Computed values

Compound; Space group; Theory; Remark; Result
CrSn2O6; P21/c; r2SCAN+U+rVV10; the magnetic order is undecided; largest local moment 1.93 Bohr magnetons
Ti2NbMn4Al; P4/mmm; r²SCAN; -; "largest local moment 2.36 Bohr magnetons; saturation magnetization 0.52 T; Fermi-level spin polarization magnitude 41 %"
Cs2NaOsO6; #42; r²SCAN; the magnetic order is undecided; "largest local moment 0.81 Bohr magnetons; saturation magnetization 0.07 T; energy change from FM to the most stable non-FM ordering 0.0 meV per magnetic atom"
LaAuRuO4; #26; r2SCAN+U; -; "largest local moment 1.07 Bohr magnetons; saturation magnetization 0.00 T; energy change from FM to the most stable non-FM ordering -138 meV per magnetic atom"
MnZrGeN3; #7; r²SCAN; -; "largest local moment 3.86 Bohr magnetons; saturation magnetization 0.00 T; Fermi-level spin polarization magnitude 0.00 %; energy change from FM to the most stable non-FM ordering -181 meV per magnetic atom"
CuIr3O8; Immm; r²SCAN; the magnetic order is undecided; "largest local moment 0.78 Bohr magnetons; saturation magnetization 0.22 T; Fermi-level spin polarization magnitude 9 %; energy change from FM to the most stable non-FM ordering 4 meV per magnetic atom"
Gd2SnO4; #71; r2SCAN+rVV10; -; "largest local moment 6.85 Bohr magnetons; saturation magnetization 0.00 T; energy change from FM to the most stable non-FM ordering -3 meV per magnetic atom"
Y2Ge; P-62m; r²SCAN; -; "largest local moment 0.49 Bohr magnetons; saturation magnetization 0.30 T; Fermi-level spin polarization magnitude 80 %; energy change from FM to the most stable non-FM ordering 36 meV per magnetic atom"